At the rev-vdW-DF2 level, a sheet of AuTlI4 [P21/c] (1 layer) shows a mean distance to the nearest neighbour of 2.817 Å, a height between the outermost atoms of 3.786 Å, a lattice constant a of 4.438 Å and a lattice constant b of 7.814 Å. According to optB88-vdW, a 2D sheet of BiSbS3 [P21/m] (3-layer stack) has an ionization energy of 6.19 eV.